First-principles data

compound; symmetry; case; method; remark; result
Pb2ZrGeN4; Cm; -2% equibiaxial strain in (100); LDA; -; V/N 15 Å³ per atom
GaAl2B2N5; Cm; uniaxially strained by -1% along [001]; PBEsol; doubtful; reciprocal of the direction-averaged inverse hole effective mass 0.853 m_e
MnCoPtNi; Pmmm; -; LDA; doubtful; heat of formation -0.1 eV per atom
InAlS3; P63/mmc; -; SevenNet-0 (machine-learned potential); without LO-TO splitting; top zone-centre optical mode 388 1/cm
Y2ScAlN4; R3m; -; PBEsol; -; heat of formation -1.6 eV per atom
InGaAlP3; P3m1; -; LAK; -; computed minimum vertical band gap 1.972 eV
TaZr2NbSi4; Pmmm; -; PBEsol; doubtful: it includes the strain energy of another functional's geometry; heat of formation -0.5 eV per atom
WMoN2; Pmma; +1.2% biaxial strain in the (010) plane; PBE; -; "d_max from Mo to its first coordination shell 2.220 Å; lattice strain Δd/d0 of the (010) planes -0.855 %"
ordered Ta0.2Nb0.8N; Amm2; +2.25% equibiaxial strain in (001); PBEsol; doubtful: two programs disagree under PBEsol; strain energy per atom 24.25 meV/atom
ordered AlP0.25As0.75; Pmm2; +0.75% equibiaxial strain in (001); RPBE; doubtful; effective mass of electrons 0.32 m_e
IrNi3Si4; Pm; -; r2SCAN+rVV10; -; heat of formation -0.6 eV per atom
LaCu2InO4; C2/m; -1% equibiaxial strain in (001); SevenNet-0 (machine-learned potential); -; softest optical mode frequency at q = 0 (negative if unstable) 76.46 1/cm